Simulation summary

With r2SCAN meta-GGA, we obtain for Rb2SrPu2O7 [I4/mmm] a hole mass (in the ab plane) of 4.0 m_e. Calculations on Ba2PbUS6 [No. 12] with r2SCAN+rVV10 yield a hole mass (at 7° from the normal to the bc plane) of 0.70 m_e, a hole mass (at 7° from c) of 1.6 m_e and a hole mass (along b) of 1.8 m_e. With r2SCAN meta-GGA, we obtain for Cd3PtO2(BO3)2 [No. 12] a hole mass (along b) of 1.6 m_e, a hole mass (along c) of 3.4 m_e and a hole mass (normal to the bc plane) of 27 m_e. Calculations on C4H7N2O3PZn [P212121] with r2SCAN+rVV10 yield a hole mass (along a) of 2.3 m_e. With r2SCAN+U, we obtain for NiPdO3 [No. 148] a hole mass (in the ab plane) of 3.3 m_e and a hole mass (along c) of 4.8 m_e. With r2SCAN meta-GGA, we obtain for KAsO2 [No. 57] a hole mass (along b) of 6.6 m_e, a hole mass (along a) of 7.2 m_e and a hole mass (along c) of 8.0 m_e. With r2SCAN+rVV10, we obtain for Zn3InAlSe6 [No. 146] a hole mass (in the ab plane) of 2.6 m_e and a hole mass (along c) of 0.30 m_e. Calculations on K2TlPdF6 [No. 12] with r2SCAN meta-GGA yield a hole mass (at 7° from the normal to the bc plane) of 0.99 m_e, a hole mass (along b) of 3.1 m_e and a hole mass (at 7° from c) of 3.8 m_e. With r2SCAN meta-GGA, we obtain for Ti2(PO4)2(SO4) [No. 9] a hole mass (at 12° from c) of 2.3 m_e, a hole mass (along b) of 3.1 m_e and a hole mass (at 12° from the normal to the bc plane) of 13 m_e. Calculations on Cs2MnBr4 [No. 62] with r2SCAN+U+rVV10 yield a hole mass (along b) of 0.55 m_e and a hole mass (along a) of 13 m_e. Calculations on Sr2BiFeO5 [Cmc21] with r2SCAN+U yield a hole mass (along c) of 3.0 m_e and a hole mass (along a) of 4.7 m_e. With r2SCAN+U, we obtain for Ba2ScMoO6 [No. 139] a hole mass (in the ab plane) of 4.0 m_e and a hole mass (along c) of 38 m_e.